Calculated properties

* amorphous SiO2 with 4.1 Si-CH3 groups/nm², C atom (in a molecule with no bond to the surface; bonded to H and 2 C; one of 4 alike) of intact adsorbed benzotriazole, adsorbed at a surface density of 0.69 × 10¹⁴ per cm²: HSE06 ΔSCF on r2SCAN+rVV10 geometries (remark: its lab check passed, but had no case like this; one small patch, and a learned potential made the glass) core-level C 1s binding energy (from the vacuum level of the adsorbate-free surface, calibrated to one measured line) 289.34 eV
* rocksalt-structured GaN with 25% of its cation sites taken by Mg and 25% by Si, fully relaxed, single Ga24Mg12Si12N48 SQS: LDA (remark: the same calculation in r2SCAN+rVV10 missed its lab check) energy relative to the wurtzite phase 521.1 meV per formula unit
* amorphous InGaZnO4, O atom (bonded to 1 In, 2 Ga and 1 Zn; 3.19 Å from the defect) at an O vacancy holding one H (charge -1; as H on metal; the missing O was bonded to 1 In, 1 Ga and 1 Zn; nearest metals In at 1.5 Å, Ga at 1.6 Å, Ga at 2.6 Å, Ga at 3.5 Å and Ga at 3.6 Å): r²SCAN (remark: not checked against measurements; a learned potential made the glass; the structure isn't a minimum in HSE06; metals trap two of the electrons, and in HSE06 such forms are almost never as stable as charge +1; without the cell's charged background, about 0.2 eV higher per unit of positive charge; with the core hole its sign may differ) initial-state O 1s binding-energy shift (relative to its element's mean in the defect-free film) -0.37 eV, initial-state O 1s binding-energy shift (relative to the same atom without the defect) -0.32 eV
* gas-phase dissociative ionization e⁻ + Ni(CO)(CNMe) → Ni(CNMe) + CO⁺ + 2 e⁻, CNMe: methyl isocyanide: PBE0-D3(BJ)//ωB97X-D3(BJ) (remark: not checked against measurements) thermochemical threshold energy at 0 K 16.16 eV
* the gas-phase dissociative ionization e⁻ + IrCl(CO)3 → IrCl(CO)2⁺ + CO + 2 e⁻: PBE0-D3(BJ)//ωB97X-D3(BJ) (remark: not checked against measurements) thermochemical threshold energy at 0 K 10.97 eV
* surface reaction RhH(PF3)4* → Rh(PF3)4* + H* on the Si-terminated MnP-type RhSi(011) surface (axes b < a < c): RPBE//rev-vdW-DF2 (remark: the reactant is unbound in this method, so this means little) activation barrier from the adsorbed reactant 0.78 eV
* one Ne atom on free-standing pristine monolayer 1T-HfS2: rev-vdW-DF2 on r2SCAN+rVV10 geometries (remark: r2SCAN+rVV10 missed its lab check on the few such cases measured) adsorption energy (in its physisorption well, negative if bound) -0.036 eV
* reactant adduct in the vapor-phase protolysis step IrF6 + HI → IrF5I + HF, spin-3/2 state: ωB97M-V//ωB97X-D3(BJ) (remark: not checked against measurements; strong spin-orbit coupling is left out) enthalpy at 298 K relative to the separated reactants -14.8 kJ/mol
* O vacancy near the SiO2/Si0.5Ge0.5(001) interface, Si0.5Ge0.5 coherently strained to Si, 4.5 Å from interface 2 in a-SiO2, coordinated by 2 Si: r²SCAN (remark: one site in one model; one charge is only metastable; not converged with the cell's size; the same calculation in HSE06 missed its lab check) transition level above valence band of Si0.5Ge0.5 (+2/+1) -0.70 eV, transition level above valence band of Si0.5Ge0.5 (+2/0) -1.62 eV
* amorphous In-Ga-Zn-O (In:Ga:Zn = 4:1:1), O atom (of a hydroxyl; neighbours In at 2.13 Å (which has 5 O), In at 2.37 Å (5 O), In at 2.45 Å (6 O); H at 0.980 Å; 0.98 Å from the defect) at interstitial H (charge -1; as a hydroxyl; nearest metals In at 2.4 Å, Zn at 2.5 Å, In at 2.5 Å, In at 2.8 Å and In at 2.9 Å): HSE06 on r2SCAN geometries (remark: such values missed their lab check; a learned potential made the glass; metals trap two of the electrons, and in HSE06 such forms are almost never as stable as charge +1; includes a lasting rearrangement of the glass) quadrupole coupling C_Q of ¹⁷O -5.25 MHz, field-gradient asymmetry η 0.70
* adsorbed Ta(CH3)NCl2 species on the N-terminated (10-11) facet of ε-phase TaN: optB88-vdW//rev-vdW-DF2 (remark: the same calculation in rev-vdW-DF2 missed its lab check) formation energy (against Ta(s), CH4(g), HCl(g), NH3(g) and H2(g)) -5.57 eV
* AlMe2Cl adsorbed on bare rutile GeO2(110), molecularly adsorbed at 0.93 per nm²: HSE06-D3//r2SCAN+rVV10 (remark: not checked against measurements; depends on the slab's thickness; counts from the monomer, though the vapour can be largely dimers; at best metastable, as a reacted form is lower in r2SCAN+rVV10) adsorption energy (negative if bound) -2.45 eV
* CH3C(C)CH2 adsorbate on TaSi2(10-12), Si-terminated: rev-vdW-DF2 (remark: the surface itself rearranges) shortest bond from adsorbate C to surface Si 1.87 Å, shortest bond from adsorbate C to surface Ta 2.22 Å, longest C-C bond length within the adsorbate 1.51 Å, longest C-H bond length within the adsorbate 1.11 Å
* a single N adatom on bare β-Mo2N(001): rev-vdW-DF2 distance to the nearest Mo atom (at its lowest site) 2.11 Å, height above the clean surface's outermost atom (at its lowest site) 0.55 Å, Bader charge (at its lowest site) -1.25 e, magnitude of its Hirshfeld spin moment (at its lowest site) 0.00 μB
* clean GaN(000-1) surface with gallium adatoms in a (2×2) arrangement, reaction SiH4(g) → SiH3* + H* (dissociative adsorption; SiH3 goes to the Ga adatom and H to the N rest atom) at an adatom and the nearest rest atom (bare Ga and bare N), 1.05 nm² surface cell: rev-vdW-DF2//r2SCAN+rVV10 (remark: r2SCAN+rVV10 missed its lab check on barriers; a lower path may exist) activation barrier (from the adsorbed state) 0.16 eV, transition-state energy (relative to the separated reactants) -0.15 eV, reverse barrier 2.65 eV, overall barrier (largest rise from any state to a later one) 0.16 eV
* amorphous ZrO2, reaction Zr-O + NH3 → Zr-NH2 + H-O of one molecule with one Zr-O bond, at one 2.03 Å bond picked for a low transition state, with the attacked Zr bonded to 7 O, and the leaving O to 3 Zr at angles of 106° and 110° to the bond: r2SCAN on r2SCAN+rVV10 geometries (remark: barely checked against measurements; a learned potential made the glass; other bonds change too; probably about 0.2 eV too low, to judge by coupled cluster on molecules; the search is unsure in glasses with a metal; the attacked bond doesn't fully break) transition-state energy (relative to the free gas and the empty glass) 0.56 eV